DFT results

Crystal; Space group; System; Method; Electronic DOS in a window of about ±0.2 eV centered on the Fermi energy [states/eV per atom]
ordered Ga0.4Sc0.6N; I4/mmm; in the Ga2Al3N5 lattice; WC; 0.015